First-principles data

Within r2SCANh, ordered ZnTe$_{0.25}$S$_{0.75}$ (P6$_3$mc, No. 186) (remark: doubtful: it includes the strain energy of another functional's geometry) is found to have a mixing energy relative to ZnS and ZnTe in the P63mc structure of 38.70 meV per atom.